DFT results

[r2SCAN] VW (P4/nmm): average volume per atom = 15 Å³ per atom